| Formula | Space group | Theory | Result |
|---|---|---|---|
| trigonal K$_3$Li$_2$PdF$_9$ | P$\bar{3}$m1, No. 164 | r2SCAN meta-GGA | VB1–VB2 splitting 0.01 eV |
| monoclinic RaCr$_5$Se$_8$ | C2/m, No. 12 | r2SCAN meta-GGA | ⟨V$_{Bader}$⟩(Ra) 31.0 Å3; ⟨V$_{Bader}$⟩(Cr) 10.9 Å3; ⟨V$_{Bader}$⟩(Se) 27.7 Å3 |
| Y3Ru2Ir | P4/mmm | r2SCAN meta-GGA | spectral width of the hyperbolic regime 0.00 eV; absorptive part ε$_2$ of the interband dielectric function averaged from 800 to 2500 nm 23 |
| Mg2PdAg5 | Pbam | r2SCAN meta-GGA | n(Pd 4d) per atom summed over filled states 9.6; occupied Pd 4d band center relative to the Fermi level -2.75 eV; n(Ag 4d) per atom summed over filled states 9.9; occupied Ag 4d band center relative to the Fermi level -5.10 eV |